Compound, Symmetry, Case, Method, Result
trigonal GaTl2La3, P-3m1, -, r2SCAN, lattice parameter along the a axis 5.528 angstrom; lattice parameter c 6.797 angstrom; D_calc 8.264 g/cm3; mean nearest-neighbor separation 3.351 angstrom; mean interatomic distance between gallium and its 8 nearest neighbouring atoms 3.359 angstrom
triclinic GaKGeSeS3, P1, -, HSE06, lattice parameter along the a axis 6.385 angstrom; b-axis length 6.425 angstrom; lattice parameter c 6.524 angstrom; D_calc 2.999 g/cm3; mean nearest-neighbor separation 2.380 angstrom
trigonal HfSiC2, P3m1, uniaxial [0001] strain of +0.5%, r2SCAN, lattice parameter along the a axis 3.360 angstrom; lattice parameter c 5.365 angstrom; D_calc 7.301 g/cm3; mean nearest-neighbor separation 1.948 angstrom; shortest center-to-vertex distance in the Hf coordination polyhedron 2.079 angstrom; maximum distance from Hf to its first-shell neighbors 2.235 angstrom
orthorhombic Al2NP, Pmn2_1, -, r2SCAN, lattice parameter along the a axis 3.425 angstrom; b-axis length 6.170 angstrom; lattice parameter c 5.534 angstrom; D_calc 2.810 g/cm3; mean nearest-neighbor separation 2.016 angstrom; shortest center-to-vertex distance in the Al coordination polyhedron 1.910 angstrom